Simulation summary

Compound & Space group & Theory & Unscreened plasma energy of free electrons [eV] & Least unscreened plasma energy over polarisations [eV] & Lowest plasmon [eV] & Sunlight absorbed by an opaque piece [%] & Daylight through a 10 nm film [%] & Width of hyperbolic range [eV] \\
\hline
Ba2RhCuGa6 & R-3m, #166 & r²SCAN & 3.03 & 2.85 & 11.91 & 41 & 20 & 0.00 \\
TiWTc & Cmcm, #63 & r²SCAN & 5.62 & 4.25 & 11.10 & 41 & 13 & 0.00 \\